Hf3Co (Cmcm) by r²SCAN -> volume per atom 19.1 Å3/atom